amorphous Y38Zn36Si26 oxide was studied in r2SCAN+rVV10 (remark: a learned potential made the glass; this method failed its lab check; its conductivities tend to be low), where its κ at 300 K in the Allen-Feldman model equals 0.749 W/m·K and its thermal diffusivity D at T = 300 K equals 0.321 mm²/s.
Within r2SCAN+rVV10, a-As26Se69S5 (remark: a learned potential made the glass; this method failed its lab check; its conductivities tend to be low) is found to have a κ at 300 K in the Allen-Feldman model of 0.142 W/m·K and a thermal diffusivity D at T = 300 K of 0.108 mm²/s.
Within r2SCAN+rVV10, amorphous 55.3SnO2-14.7Ga2O3-27.1ZnO-2.9In2O3 (mol%) (remark: a learned potential made the glass; this method failed its lab check; its conductivities tend to be low) is found to have a κ at 300 K in the Allen-Feldman model of 0.828 W/m·K and a thermal diffusivity D at T = 300 K of 0.324 mm²/s.